Simulation summary

crystal & symmetry & method & frequency of the lowest Γ-point optical mode (negative values denote imaginary frequencies) [cm-1] \\
\hline
hexagonal InMo$_4$GeC$_2$ & P$\bar{6}$m2 & PBEsol & 73.66 \\
BaCaZn2Ge2 & P-3m1 & PET-OMAD-S (machine-learned potential) & 66.36 \\
tetragonal AlGaTi & I4$_1$/amd & PET-OMat-S (machine-learned potential) & 83.06 \\
orthorhombic BiZrHf & Pnma & PBEsol & 29.88 \\